Computed values

formula, symmetry, method, maximum on-site magnetic moment [μB], net magnetization [T], absolute value of the spin polarization at E_F [%], energy of the lowest non-ferromagnetic order relative to the ferromagnetic state [meV per magnetic atom]
cubic NiTiSb, "F-43m, cubic", r2SCAN+rVV10, 0.41, 0.00, 0.0, -7